Simulation summary

Crystal; Symmetry; Case; Functional; Remark; Result
(100) silicon with a 2×1 dimer reconstruction and every dimer atom singly I-terminated; -; etch step (*Si)2(*SiI)SiI + HCl(g) → (*Si)2SiICl + *SiHI (HCl breaking the Si-Si dimer bond), 1.18 nm² cell; HSE06-D3(BJ)//r2SCAN+rVV10; "not checked against measurements; includes the strain of a crowded layer"; "initial-state adsorption energy E_ad (negative for binding) -0.24 eV; relative energy of the product (separated reactants = 0) 1.01 eV"
amorphous indium gallium oxide with an atomic In:Ga ratio of 1:1; -; "O atom (bonded to 1 In and 2 Ga; 3.08 Å from the defect) at an O vacancy (charge 0; the missing O was bonded to 2 In and 2 Ga; nearest metals Ga at 1.3 Å, In at 1.9 Å, In at 2.2 Å, Ga at 2.6 Å and Ga at 3.6 Å)"; HSE06 on r2SCAN geometries; "such values missed their lab check; a learned potential made the glass"; ¹⁷O quadrupolar coupling constant C_Q 6.44 MHz
V_O + F near the interface of o-Hf0.5Zr0.5O2(100) on amorphous Al2O3; -; 0.7 Å into the amorphous Al2O3 from interface 1; HSE06; one site in one model; "M_tot (spin) for charge state +1 0.00 Bohr magnetons; nearest-neighbor distance of the F atom, to Al, charge state +1 1.810 Å; intrinsic atomic orbital charge, F atom, q = +1 -0.48 e"
O atom transfer from adsorbed MoOI to the Si-terminated Mo5Si3(110) surface, leaving MoI*; -; -; optB88-vdW//rev-vdW-DF2; the same calculation in rev-vdW-DF2 missed its lab check; E_TS − E_IS, with the adsorbed reactant as initial state 0.50 eV
β-Ga2O3; C2/m; Ca on Ga's site, octahedral Ga site, charge -1; HSE06 (partly with r2SCAN force constants) + T-matrix; "not checked against measurements; the defect's scattering is probably a little low; a charged defect's resonance can depend on the cell's size"; lowest phonon scattering resonance frequency (sharp or broad) from phase-shift analysis 6.1 THz
single W adatom on the Ta(100) surface; -; -; r2SCAN+rVV10; -; "shortest adatom–Ta bond length at the saddle point of the hop with the lowest activation energy 2.36 Å; Δz from the clean surface's topmost atom, at the saddle point of the hop with the lowest activation energy 1.07 Å; q_Bader at the saddle point of the easiest hop -0.84 e; abs(μ_spin) on the adatom (Hirshfeld, easiest-hop saddle) 0.46 Bohr magnetons"
Co; Fm-3m; free-standing 4 nm thick (111) film, 20 atomic layers; RPBE on rescaled PBEsol geometries; this method missed its lab check on elements' work functions; WF 4.81 eV
isolated Al adatom on Rh(111) under 1.5% biaxial compressive strain; -; -; RPBE; the same calculation in r2SCAN+rVV10 missed its lab check on metal adatoms; adsorption energy relative to the free atom (negative = bound) -3.880 eV
a-In–Ga–Zn–O with cation ratio In:Ga:Zn = 4:1:1; -; "Zn atom (bonded to 4 O; 3.41 Å from the defect) at an O vacancy holding two H (charge 0; as two H on metals; the missing O was bonded to 4 In; nearest metals In at 2.1 Å, In at 2.2 Å, In at 2.3 Å, In at 2.4 Å and Ga at 3.2 Å)"; r2SCAN; "not checked against measurements; a learned potential made the glass; with the core hole its sign may differ"; "initial-state ΔBE(Zn 1s) vs. the Zn mean in the defect-free film -0.38 eV; change in the atom's initial-state Zn 1s binding energy on introducing the defect -0.07 eV"
hafnium silicate; I41/amd; Si_Hf-V_O pair, charge -2; r2SCAN; -; "Bader charge on a single O atom at 3.3 Å from the defect centre -1.49 e; average partial charge from Bader analysis of 2 oxygen atoms 3.5 Å away from the defect center -1.48 e; Bader charge on a single O atom at 3.6 Å from the defect centre -1.46 e; Bader charge on a single O atom at 3.7 Å from the defect centre -1.48 e; Bader charge on a single Hf atom at 3.7 Å from the defect centre 2.72 e"
a-In–Ga–Zn–O with cation ratio In:Ga:Zn = 3:2:1; -; "Zn atom (bonded to 4 O; to 5 O without the defect; 2.44 Å from the defect) at an O vacancy (charge +2; the missing O was bonded to 1 In, 2 Ga and 1 Zn; nearest metals In at 2.3 Å, Zn at 2.4 Å, Ga at 2.6 Å, Ga at 2.7 Å and Ga at 3.1 Å)"; HSE06 on r2SCAN geometries; "such values missed their lab check; a learned potential made the glass"; ⁶⁷Zn quadrupole coupling C_Q (eQV_zz/h) -24.0 MHz
gas-phase dissociative electron attachment e⁻ + SbCl2(NHtBu) → SbCl(NHtBu)⁻ + Cl; -; -; PBE0-D3(BJ)//ωB97X-D3(BJ); not checked against measurements; thermodynamic energy threshold E_thr at 0 K 2.04 eV
CH3CHNH adsorbate on Pt(111); -; -; r2SCAN+rVV10//rev-vdW-DF2; the same calculation in rev-vdW-DF2 missed its lab check; "binding energy to the surface (negative if bound) -1.85 eV; formation energy relative to CH4(g), NH3(g) and H2(g) 1.21 eV"
nickel monosilicide; Pnma; As_Si–F_Si pair (with F off-center), MnP type structure, 96-site supercell, 3.22 Å apart, on lattice sites 3.80 Å apart, sharing 2 host neighbours, F beside 3 Ni; r2SCAN; -; "shortest F-Ni interatomic distance 2.01 Å; distance of the fluorine atom from its nominal lattice position 0.63 Å"
adsorbed Al(CH3)2Cl2 on Al-terminated NiAl(100); -; -; optB88-vdW//rev-vdW-DF2; "the same calculation in rev-vdW-DF2 missed its lab check; some starts fell apart, so it may be short-lived"; formation energy (reference phases: Al(s), CH4(g), HCl(g), H2(g)) -3.74 eV
a-In–Ga–Zn–O with cation ratio In:Ga:Zn = 3:1:1; -; "O atom (bonded to 2 In and 2 Ga; 3.38 Å from the defect) at an O vacancy with one H 3.6 Å away (charge -1; as H on metal; the missing O was bonded to 3 In; the metals nearest to the vacant site are Ga at 1.7 Å, In at 1.7 Å, In at 2.3 Å, In at 3.1 Å and In at 3.1 Å)"; r2SCAN; "not checked against measurements; a learned potential made the glass; it may ionize in a larger cell; metals trap two of the electrons, and in HSE06 such forms are almost never as stable as charge +1; without the cell's charged background, about 0.2 eV higher per unit of positive charge; with the core hole its sign may differ"; "initial-state ΔBE(O 1s) vs. the O mean in the defect-free film 0.30 eV; change in the atom's initial-state O 1s binding energy on introducing the defect 0.04 eV"
thermal ALD of iridium on Ir(111) with Ir(CH2CHCH2)3 as the precursor, followed by O3 and then H2; -; doses: 10 Pa for 2 s then 100 Pa for 10 s then 100 Pa for 10 s, with 5 s purges; a mean-field microkinetic model on rev-vdW-DF2 (worse than guessing on published processes); "this model missed its lab check; the precursor already loosens a ligand as it lands; the model has no sink for the precursor's carbon, so any that stays limits growth; self-limited growth; not yet steady"; net Ir GPC at 100 °C 0.80 atoms/nm²
SiO2(101) (α-cristobalite, 4.9 single silanols/nm²); -; "band of the wag of CH2 bonded to C and Zn (mixed with the rock of CH3 bonded to C; one mode per cell) at the reacting site after the step Hf-O-H* + ZnEt2 → Hf-O-ZnEt* + C2H6 (earlier: HfCl4 binds at O-H and loses Cl as HCl, then H2O replaces the grafted group's Cl with OH, releasing HCl (three times)), 1.6 nm² cell"; r2SCAN+rVV10; "not checked against measurements; the product may have lower forms"; per-cell infrared absorption intensity for light polarized normal to the surface 0.5 km/mol
cell of 16 BaO formula units in the NaCl structure with 2 Mg substituting for Ba; -; one quasi-random cell, stress-free; LDA; not checked against measurements; mixing enthalpy at 0 K relative to 0.875 rock-salt BaO + 0.125 rock-salt MgO 187.1 meV per formula unit
reaction OH* → H* + O* on Ru/Si-terminated CsCl-type RuSi(110) precovered with 13.4 O per nm²; -; 0.97 nm² cell; rev-vdW-DF2; "this method missed its lab check on clean surfaces' barriers; the layer has a lower arrangement that the search missed; the barrier may be too high, as the path starts above the reactants' lowest state; the surface itself rearranges; counts from the reactant's rearranged layer; the top may be too high, as its layer is in a higher form than the reactant's; may include a further rebuilding of the surface"; transition-state energy relative to that on the clean surface, both referenced to the gas phase 0.34 eV
amorphous Ga-Zn oxide (Ga:Zn = 1:1); -; "O atom (bonded to 1 Ga and 2 Zn; 3.07 Å from the defect) at an O vacancy (charge +2; the missing O was bonded to 2 Ga and 1 Zn; nearest metals Zn at 1.6 Å, Ga at 2.2 Å, Ga at 2.6 Å, Zn at 3.2 Å and Ga at 3.3 Å)"; HSE06 on r2SCAN geometries; "such values missed their lab check; a learned potential made the glass; includes a lasting rearrangement of the glass; the sign means little, as η is near 1"; ¹⁷O quadrupolar coupling constant C_Q -4.17 MHz
SiH2OCH(CH3)2(a) → SiHOCH(CH3)2(a) + H(a) on Ti5Si3(0001)-Si/Ti; -; -; harmonic transition-state theory on optB88-vdW//rev-vdW-DF2; "the same calculation in rev-vdW-DF2 missed its lab check on barriers; the program warned about an electronic state; the barrier may be too low, as DFT didn't follow the whole path"; "log10 of the forward rate constant in s⁻¹ at 200 °C 5.7; log10 of the forward rate constant in s⁻¹ at 300 °C 7.0; log10 of the forward rate constant in s⁻¹ at 400 °C 7.9; 300 °C reverse rate constant per site at unit coverages, log10(k/s⁻¹) 0.4"
gaseous Ti(OMe)3(SMe); -; name: (methanethiolato)trimethoxotitanium; G0W0@ωB97X-D3(BJ)//ωB97X-D3(BJ); not checked against measurements; "negative of the energy of occupied level 7 relative to vacuum, counted from the highest, degenerate levels grouped 12.2 eV; negative of the energy of occupied level 8 relative to vacuum, counted from the highest, degenerate levels grouped 14.5 eV; negative of the energy of occupied level 9 relative to vacuum, counted from the highest, degenerate levels grouped 15.3 eV; negative of the energy of occupied level 10 relative to vacuum, counted from the highest, degenerate levels grouped 15.5 eV; negative of the energy of occupied level 11 relative to vacuum, counted from the highest, degenerate levels grouped 15.7 eV; negative of the energy of occupied level 12 relative to vacuum, counted from the highest, degenerate levels grouped 19.3 eV"
HI adsorbate on a bare m-ZrO2(-111) slab; -; coverage 0.75 per nm², reacted: split into I (on Zr) and H (on O), 1 I-H bond opened; RPBE-D3//r2SCAN+rVV10; "not checked against measurements; other products may be lower"; energy change on reactive adsorption of the gas-phase molecule (negative if exothermic) -1.81 eV
amorphous gallium zinc oxide with an atomic Ga:Zn ratio of 5:1; -; "Zn atom (bonded to 4 O; 3.48 Å from the defect) at interstitial H (charge +1; as a hydroxyl; nearest metals Ga at 2.4 Å, Ga at 2.4 Å, Ga at 2.8 Å, Ga at 3.0 Å and Ga at 3.1 Å)"; LAK on r2SCAN geometries; "such values missed their lab check; a learned potential made the glass"; ⁶⁷Zn quadrupole coupling C_Q (eQV_zz/h) 36.6 MHz
4H-silicon carbide; P63mc; B_C-Ge_Si pair, 4H polytype, charge 0, spin 1/2, on the hexagonal site of Si and the quasi-cubic site of C, about C1 symmetry, nucleus: Si with 3 C at 1.89 to 1.90 Å and 1 B at 1.91 Å, 1.91 Å from the atom with the most spin, mean of 2 alike; PBEsol on HSE06 geometries; -; spin density integrated over the atom's Voronoi cell 0.005 electrons
non-crystalline Y2O3; -; one N2 molecule, at one cell's bottleneck, in a ring of 4 Y and 4 O atoms, centred 1.4 Å from the nearest atom of the undisturbed glass, closest contact N to O 2.30 Å, at the transition state; r2SCAN+rVV10; "a learned potential made the glass; bonds of the glass change; one of the path's saddles is unconfirmed, so the barrier may be too low; a lower path may be missing"; "atoms-in-molecules (AIM) net molecular charge -0.25 e; molecular bond length d 1.131 Å; maximum displacement magnitude among the glass matrix atoms 1.10 Å; energy cost of deforming the glass 1.86 eV"
amorphous indium zinc oxide with an atomic In:Zn ratio of 1:3; -; "O atom (bonded to 4 Zn; 3.77 Å from the defect) at interstitial H (charge +1; as a hydroxyl; nearest metals Zn at 2.4 Å, Zn at 2.4 Å, Zn at 2.6 Å, Zn at 2.6 Å and In at 2.6 Å)"; r2SCAN; "such values missed their lab check; a learned potential made the glass"; "¹⁷O quadrupolar coupling constant C_Q -1.43 MHz; electric-field-gradient (EFG) asymmetry η 0.78"
β-Si3N4; P63/m; Hf on Si's site next to Si on N's site, charge 0, spin 1/2, on the N site with 3 Si at a mean 1.74 Å, about C1 symmetry, nucleus: Si with 3 N at 1.71 to 1.88 Å and 1 Si at 2.34 Å, 2.34 Å from the atom with the most spin; DD-PBE0 on HSE06 geometries; the isotropic part lacks core polarization; "A_iso(²⁹Si) 1.30 MHz; anisotropic HF interaction constant b for ²⁹Si (defined by A∥ = a + 2b) -8.71 MHz"
solid CuTi2(OiPr)9Cl; -; molecular crystal, space group P-1, 2 formula units per primitive cell; rev-vdW-DF2; "this method missed its lab check on differences between like compounds; this functional's sublimation energies depend on the pseudopotentials"; "electronic energy change on sublimation (no vibrational terms) 171.4 kJ/mol; ΔH_sub(298 K) estimated as ΔE_static − 2RT 166.4 kJ/mol; crystal dissociation energy into unrelaxed monomers 181.1 kJ/mol; monomer relaxation energy E(optimized) − E(crystal geometry) -9.7 kJ/mol"
a-In–Ga–Zn–O with cation ratio In:Ga:Zn = 2:3:1; -; mean spectrum of 8 random O atoms, defect-free, quenched sample 8, 1 eV broadening, energy scale calibrated to ZnO's measured peak; r2SCAN with half a core hole; "such values missed their lab check; a learned potential made the glass"; "O K-edge onset energy (σ = 0.25 Mb) 532.45 eV; O K-edge XAS intensity-weighted average energy (IWAE, 528–548 eV) 539.01 eV; O K-edge XANES peak energy (peak 1 of 2) 535.8 eV; O K-edge NEXAFS peak energy (2nd peak out of 2) 537.9 eV"
[WOF2(OH)2]− in water; -; trigonal bipyramidal, doublet; ωB97M-V/SMD//B3LYP-D4 with 12 explicit outer waters; -; Σq_IAO(outer H2O) -0.20 e